crystal & space group & case & theory & remark & largest spin moment on one atom [μB] \\
\hline
CeZnPO & R-3m & - & HISS & - & 0.907 \\
VOF$_3$ & - & neutral O vacancy (Vac$_\text{O}$) in a sheet, 40-atom cell & HISS & doubtful: differences from other cells or methods may come from unequal k-meshes, smearings or other settings & 1.529 \\